Calculations on Ag6TaNbTe8 (P-4m2, #115) with r2SCAN+rVV10 yield an avg. Bader vol. (Ag) of 23.6 Å³, an avg. Bader vol. (Ta) of 17.6 Å³, an avg. Bader vol. (Nb) of 17.0 Å³ and an avg. Bader vol. (Te) of 41.8 Å³.

As measured, Si (Fd-3m) has a smallest direct gap of 3.4 eV (298 K, at Γ). With DFT (r2SCAN), we obtain for elemental silicon (C2/m, #12) a computed lowest direct bandgap of 0.73 eV.